Computed values

Q: What does vdW-DF2 give for Cs2NaAlCl6 in Fm-3m?
A: The bulk elastic modulus is 26 GPa.